{"compound": "regular Si-O bond near the o-HfO2(100)/a-SiO2 interface", "system": "0.6 Å into the amorphous SiO2 from interface 1, total charge 0, reaction: among the atoms of Si-O + H2O, a step that breaks Hf-O, Hf-O and O-H and forms Hf-O and O-H", "method": "r2SCAN+rVV10", "remark": "one path at one site in one model; not checked against measurements", "EFS − EIS [eV]": 1.51}
{"compound": "Ge dangling bond with mixed back-bonding (two Si, one Ge) near SiO2-covered relaxed Si0.5Ge0.5(001)", "system": "0.9 Å into the Si0.5Ge0.5 from interface 1, total charge 0, reaction: Ge-H + H′2 → Ge-H′ + HH′", "method": "HSE06", "remark": "one path at one site in one model; this method missed its lab check", "EFS − EIS [eV]": 0.00}
{"compound": "•Si≡Si3 defect near the HfO2/Si(001) interface", "system": "0.6 Å into the Si from interface 1, the upper (001) face of Si against HfO2, total charge 0, reaction: Si• + HCl → Si-Cl + H", "method": "r2SCAN", "remark": "one path at one site in one model; the bonds that change differ from those named; the released atom ends up bonded, not free; not checked against measurements", "EFS − EIS [eV]": -1.40}
{"compound": "a regular C-O bond near the interface of SiO2 on 4H-SiC(1-100)", "system": "0.4 Å into the amorphous SiO2 from interface 1, total charge 0, reaction: C-O + H2O → C-OH + H-O", "method": "RPBE", "remark": "one path at one site in one model; may include a change elsewhere in the stack; the reactants have a lower arrangement; the products have a lower arrangement; not checked against measurements", "EFS − EIS [eV]": 0.40}
{"compound": "normal Si–Si bond in the vicinity of the Si0.75Ge0.25(001)/SiO2 interface (Si0.75Ge0.25 at the in-plane lattice constant of Si)", "system": "1.6 Å into the Si0.75Ge0.25 from interface 1, total charge 0, reaction: Si-Si + H2S → Si-SH + H-Si", "method": "RPBE", "remark": "one path at one site in one model; an end point may not be fully relaxed; the reactants have a lower arrangement; the products have a lower arrangement; not checked against measurements", "EFS − EIS [eV]": 1.08}
{"compound": "Ga dangling bond with two As and one O back-bond near the Al2O3/cation-terminated In0.5Ga0.5As(001) interface", "system": "0.5 Å into the In0.5Ga0.5As from interface 1, the upper cation-terminated (001) face of In0.5Ga0.5As against Al2O3, total charge 0, reaction: among the atoms of Ga-H + HCl, a step that breaks Cl-H and forms In-Cl, Al-O and H-H", "method": "HISS", "remark": "one path at one site in one model; the H2 is bound to the site; an end point may not be fully relaxed; the products have a lower arrangement; not checked against measurements", "EFS − EIS [eV]": -0.01}
{"compound": "non-bridging O bonded to one Al near the a-Al2O3/1L MoS2 interface", "system": "0.9 Å into the amorphous Al2O3 from interface 2, total charge 0, reaction: O-H → bare O + H on a nearby anion", "method": "r2SCAN+rVV10", "remark": "one path at one site in one model; not checked against measurements", "EFS − EIS [eV]": 3.31}
{"compound": "Si dangling bond back-bonded to one Ge, one O and one Si near the interface of HfO2/SiO2 on Si0.75Ge0.25(001) pseudomorphically strained to Si", "system": "0.6 Å into the Si0.75Ge0.25 from interface 1, the upper (001) face of Si0.75Ge0.25 against SiO2, total charge 0, reaction: Si• + H2O → Si-OH + H", "method": "RPBE", "remark": "one path at one site in one model; the released atom ends up bonded, not free; an end point may not be fully relaxed; the path dips below its start; the products have a lower arrangement; not checked against measurements", "EFS − EIS [eV]": -0.17}